First-principles data

| formula | symmetry | method | remark | YN–YAs mixing energy (Fm$\bar{3}$m endmembers as reference) [meV per atom] |
|---|---|---|---|---|
| Y$_2$AsN | P4/mmm | LDA (VWN) | doubtful: it includes the strain energy of another functional's geometry | 468.1 |